Calculated properties

| formula | symmetry | system | theory | remark | result | measured |
|---|---|---|---|---|---|---|
| ordered SrTe0.25S0.75 | Pm-3m, #221 | - | PBEsol+D3(BJ) | - | bulk modulus 51 GPa | - |
| Al | - | (0001)-oriented film, approx. thickness 14 Å, In instead of the outermost Al | DFT (r2SCAN) | - | work function 3.81 eV | - |
| wolframite-type MgWO4 | P2/c, #13 | - | hybrid DFT (HSE06) | - | theoretical widest gap near the Fermi level 4.958 eV; theoretical gap between filled and empty levels 4.958 eV | band gap 4.06 eV (wolframite, direct, optical absorption) |
| Heusler FeCo2Ga | - | ruthenium-on-iron substitution, substitution level 1/8 | DFT (r2SCAN) | - | density of states within about 0.4 eV of the Fermi level 0.449 states/eV per atom; spin polarisation near the Fermi level -17.16 %; net spin moment of the cell 41.11 μB; largest spin moment on one atom 2.976 μB | - |
| Ni7Si | Fm-3m, #225 | neutral silicon vacancy, 32-atom simulation cell | PBEsol+DMFT | - | largest lasting moment of a d shell in the paramagnet 0.249 μB; largest instantaneous moment of a d shell 1.044 μB | - |
| Ge4SiC | I-4m2, #119 | aluminum-on-germanium substitution (next to 2 C and 2 Ge), substitution level 1/20 | OFR2 | doubtful: it includes the strain energy of another functional's geometry | substitution energy -0.61 eV | - |
| LiZn3Sc8Ni4 | I4/mmm, #139 | - | DFT (PBEsol) | - | volume 16.8 Å³/atom | - |
| InGaAl2P4 | I-4 | Si substituting for Al (site 2 of 2), 1 in 10 | hybrid DFT (HSE06) | doubtful: it includes the strain energy of another functional's geometry | substitution energy 2.37 eV | - |
| orthorhombic TlBr | - | isolated sheet, 1L nanosheet | HSE06+BSE | - | binding energy of the lowest direct exciton 0.937 eV; energy of the lowest bright exciton 2.918 eV | - |
| ScBiO3 | Pnma | (100) surface, 8.8 Å film | DFT (PBEsol) | - | ionization energy 5.56 eV | - |
| HfTaNbC3 | P4mm, #99 | neutral carbon vacancy (next to 4 Nb and 2 Ta), relative to the pure elements, supercell of 48 atoms | MS-PBEl | doubtful: it includes the strain energy of another functional's geometry | formation energy 0.09 eV | - |
| KSmS2 | R-3m | (11-20) surface, 4.1 Å film | hybrid DFT (HSE06) | doubtful | theoretical band gap 2.51 eV | - |
| CaScCuS3 | Cmcm, #63 | strontium-on-scandium substitution, substitution level 1/6 | DFT (r2SCAN) | - | lattice constant a 3.774 Å; lattice constant b 12.56 Å; lattice constant c 9.993 Å; mean distance from the doped site to its 6 nearest neighbours 2.856 Å; change in volume per atom 3.963 % | - |
| Zr2Pt3S5Se5 | P3m1, #156 | neutral selenium self-interstitial, relative to the pure elements, supercell of 45 atoms | rVV10 | - | formation energy 1.67 eV | - |
| GaS | Pnnm, #58 | neutral gallium vacancy, 64-atom cell, S-rich growth conditions | SCAN+rVV10 | doubtful: it includes the strain energy of another functional's geometry | formation energy 1.89 eV | - |
| Sc2BiTe | R-3m | (11-20) surface, 4.2 Å film | DFT (r2SCAN) | - | work function 3.59 eV | - |